DFT results

| Crystal | Space group | Case | Theory | Remark | Result | observed |
|---|---|---|---|---|---|---|
| Mn3Cu4Ge2 | - | (10-10) film, thickness: approx. 12 Å, indexing: ordered cell | HSE | - | density of states N(E) averaged over approximately EF ± 0.2 eV 0.304 states/eV per atom; electron spin polarization in an energy window around EF -16.84 %; largest local spin magnetic moment μ_spin 4.198 μ_B | - |
| Bi3Sb3S4Te5 | #1 | sheet, 1 layer thick | r2SCAN+D3(BJ) | - | energy of cleavage 0.31 J/m^2 | - |
| Sb3Te2S | #164 | neutral V_Sb center (site 2 of 3), pure-element reservoirs, 48-atom supercell | r2SCAN+D4 | doubtful | formation energy E_f 1.39 eV | - |
| Ca3CrN3 | #63 | (001) facet, thickness t = 7.5 Å | HSE | - | total magnetic moment per atom 0.14 μB/atom | - |
| MgCd2SSe2 | #156 | - | PET-OMat-S (machine-learned potential) | - | compression modulus 63 GPa | - |
| Ti4NbCo5 | P4/mmm | (101) surface, 11.4 Å film | r²SCAN | - | theoretical bandgap energy 0.00 eV | - |
| α-Cr | - | (311) facet, thickness t = 3.8 Å | GGA-PBEsol | doubtful | surface energy σ 3.60 J/m^2 | Cr (bcc, Im-3m): mean surface energy 2.2 J/m² |
| B1 CaO | - | - | TM | - | theoretical maximum bandgap in the neighbourhood of the Fermi energy 3.602 eV; theoretical energy gap between occupied and unoccupied states 3.602 eV | band gap 6.9 eV (direct, from optical data) |
| SnSbTe3 | P21/m | - | rVV10 | - | density of states N(E) averaged over approximately EF ± 0.2 eV 0.498 states/eV per atom; Hill shear modulus 6.86 GPa; E_VRH 19.24 GPa; Poisson's ratio (Hill) 0.403 | - |
| TiMo6 | Fmmm | (100) surface, 7.8 Å film | HSEsol | doubtful: it includes the strain energy of another functional's geometry | surface energy σ 3.64 J/m^2 | - |
| Rb2TeO2F4 | #87 | (101) facet, thickness t = 20.4 Å | HSE | - | CBM depth below vacuum 2.18 eV | - |
| Rb2VCl3F | #71 | - | BEEF-vdW | not the ground state | total magnetic moment per atom 0.43 μB/atom | - |